Simulation summary

the study of a defect (r2SCAN, against HSE06's band edges, with one trapped carrier's self-interaction removed) predicts that interstitial Al in BiNbO4 (Pnna) has a defect formation energy E_f (EF at midgap, most favorable chemical potentials) of -0.18 eV and an energy to form the interstitial from its elemental reservoir at a mid-gap Fermi level of -4.90 eV.

the study of a defect (r2SCAN, against HSE06's band edges) gives C at an interstitial site in La3GaO6 (Cmc2_1) a defect formation energy E_f (EF at midgap, most favorable chemical potentials) of 3.80 eV and an energy to form the interstitial from its elemental reservoir at a mid-gap Fermi level of 3.80 eV.

the study of a defect (r2SCAN, against HSE06's band edges, with one trapped carrier's self-interaction removed) gives As on Te's site in Ag2HfTeO6 (R3) a defect formation energy E_f (EF at midgap, most favorable chemical potentials) of 1.68 eV.

the study of a defect (r2SCAN, against HSE06's band edges, with one trapped carrier's self-interaction removed) predicts that H at an interstitial site in CaC2-type barium peroxide has a defect formation energy E_f (EF at midgap, most favorable chemical potentials) of 0.91 eV.